First-principles data

When tetragonal (P42/nmc) ZrO2 with In on 6.25% of the cation sites and Nb on 6.25% of the cation sites (stress-free, one quasi-random Zr28In2Nb2O64 cell) is calculated with r2SCAN (remark: not checked against measurements), the mean electronic dielectric constant is 5.09.

When cadmium-doped ZrO2 in the polar Pca2_1 phase, Cd on 3.12% of cation sites with compensating V_O on 1.56% of O sites (0 GPa, Zr31CdO63 quasirandom supercell, single configuration) is calculated with LDA (remark: not checked against measurements), the mean electronic dielectric constant is 5.47.

When B-doped tetragonal (P42/nmc) ZrO2 with B on 6.25% of cation sites and compensating vacancies on 1.56% of O sites (0 GPa, Zr30B2O63 quasirandom supercell, single configuration) is calculated with HSE06 (remark: not checked against measurements; the tetragonal cell is distorted, and is tetragonal only on average), the mean electronic dielectric constant is 4.57.

We ran PBEsol on polar orthorhombic Hf0.5Zr0.5O2 with C substituting for 6.25% of the cations (0 GPa, Hf15Zr15C2O64 quasirandom supercell, single configuration) (remark: not checked against measurements) and found that its mean electronic dielectric constant is 5.15.

When Ba-doped tetragonal (P42/nmc) HfO2 with Ba on 6.25% of cation sites and compensating vacancies on 3.12% of O sites (0 GPa, Hf30Ba2O62 quasirandom supercell, single configuration) is calculated with PBEsol (remark: not checked against measurements; the tetragonal cell is distorted, and is tetragonal only on average), the mean electronic dielectric constant is 5.06.

We ran r2SCAN+rVV10 on La-doped tetragonal (P42/nmc) Hf0.75Zr0.25O2 with La on 12.5% of cation sites and compensating vacancies on 3.12% of O sites (0 GPa, Hf21Zr7La4O62 quasirandom supercell, single configuration) (remark: not checked against measurements; the tetragonal cell is distorted, and is tetragonal only on average; nearer to cubic than to tetragonal) and found that its mean electronic dielectric constant is 4.78.

When HfO2:La,Mo (6.25 and 3.12 cat%, respectively) in the monoclinic P21/c phase (0 GPa, Hf29La2MoO64 quasirandom supercell, single configuration) is calculated with r2SCAN (remark: not checked against measurements), the mean electronic dielectric constant is 4.66.

When polar orthorhombic (Pca21) HfO2 with Y on 3.12% of the cation sites, Gd on 3.12% of the cation sites and compensating vacancies on 1.56% of the O sites (stress-free, one quasi-random Hf30YGdO63 cell) is calculated with r2SCAN+rVV10 (remark: not checked against measurements), the mean electronic dielectric constant is 4.68.